CaZrSi2O7 (C2), substitutional Ga on the Si site (GaSi), 1 in 6 by TASK => total magnetization of the cell 1 μ_B, max. atomic spin moment ms 0.697 μ_B
Sn3Se2S4 (P-1), nanosheet, 1 layer by SCAN (remark: doubtful: it includes the strain energy of another functional's geometry) => ΔHf -0.41 eV per atom
TeSeO4 (Cc), substitutional Ti on the Se site (TiSe), 1 in 4 by SCAN+rVV10 => substitution energy -7.15 eV
Ti4NbGa3 (I4/mcm) by hybrid DFT (HSE06) => magnetic moment per atom 0.37 Bohr magnetons per atom
Li3LaAs2, (10-10) thin film, about 11 Å thick, with Cu for the outermost Li by hybrid DFT (HSE06) => E_vac − E_CBM 4.37 eV
BaPtZn (P6_3/mmc), neutral Pt monovacancy (VPt), 36-atom cell, from the pure elements by hybrid DFT (HSE06) (remark: doubtful: it includes the strain energy of another functional's geometry) => defect formation enthalpy ΔHf 1.89 eV
MgCoCrS4 (Imma), substitutional P on the S site (PS) (next to 2 Co, 1 Cr and 1 Mg), 1 in 16 by PBEsol+DMFT => maximum PM-phase persistent d-shell moment 3.156 μ_B, largest instantaneous d-shell magnetic moment 3.381 μ_B
MnGaAlO4 (Cmcm), neutral Al antisite on the Ga site (AlGa), 28-atom cell by hybrid DFT (HSE06) (remark: not the ground state) => theoretical maximum gap around the Fermi energy 2.748 eV, theoretical HOMO-LUMO gap 2.748 eV, total magnetization of the cell 20 μ_B, max. atomic spin moment ms 4.478 μ_B
V5S4 (I4/m), substitutional Sb on the vanadium site (Sb_V) (12-fold site), 1 in 15 by rev-vdW-DF2 (remark: doubtful: it includes the strain energy of another functional's geometry) => substitution energy 4.91 eV
NbVAl2 (P4/mmm), Cr substituting for V, 12.5% Cr by DFT-PBEsol => DOS within ~0.4 eV of EF 0.702 states/eV per atom, spin polarization ratio near the Fermi energy 2.32 %, total magnetization of the cell 0.692 μ_B, max. atomic spin moment ms 0.712 μ_B
CaCu4Zn2 (I4/mmm) by HSE12s => theoretical electronic band gap 0.00 eV
MgSc2Pd4Sn (R-3m), neutral Sn monovacancy (VSn), 32-atom cell, from the pure elements by r2SCAN+SOC (remark: doubtful: it includes the strain energy of another functional's geometry) => defect formation enthalpy ΔHf 2.75 eV
In5As4Sb (I-4) by GFN1-xTB (tight binding) => volume 29.3 Å^3/atom
Ta5Sb4(001) surface (I4/m), 7.0 Å film by hybrid DFT (HSE06) => theoretical electronic band gap 0.00 eV
Mn3FeBC3 (Pm) by DFT-PBEsol => magnetic moment per atom 0.66 Bohr magnetons per atom
LiLa2FeO6 (R-3), substitutional Pt on the Fe site (PtFe), 1 in 4 by hybrid DFT (HSE06) (remark: not the ground state) => substitution energy 2.93 eV
YSc2Pd3(101) surface (P4/mmm), 9.4 Å film by vdW-DF3-opt2 => DOS within ~0.2 eV of EF 0.701 states/eV per atom
CrPdAgAu (Pmmm) by DFT (LDA) => magnetic moment per atom 1.04 Bohr magnetons per atom
In2GaAl5N8 (Cm), neutral N monovacancy (VN) (site 6 of 8), 32-atom cell by B3LYP (remark: doubtful) => total magnetization of the cell 0.500 μ_B, max. atomic spin moment ms 0.026 μ_B
PdPt2Sb2 (R-3m), substitutional Ga on the Sb site (GaSb), 1 in 14 by HISS => DOS within ~0.4 eV of EF 0.288 states/eV per atom
HfSn2SiO8 (Immm) by LAK => volume 11.3 Å^3/atom
rutile iridium dioxide(100) surface, 6.7 Å film by DFT-PBEsol => DOS within ~0.2 eV of EF 0.788 states/eV per atom
Ru5Si3 (P6_3/mcm), neutral Si antisite on the Ru site (SiRu) (14-fold site), 32-atom cell by DFT (r2SCAN) => mean outward relaxation of the nearest neighbours around the defect -0.024 angstrom, maximum atomic displacement in the host lattice 0.405 angstrom
Sc7AlN8 (P2/m), substitutional As on the N site (AsN) (site 3 of 4), 1 in 16 by DFT (r2SCAN) (remark: doubtful: a reported test of magnetic order or of stability may not show what is said of it) => doped-site bond distance d_avg, averaged over the 6 nearest neighbours 2.473 angstrom, relative change in volume per atom 7.269 %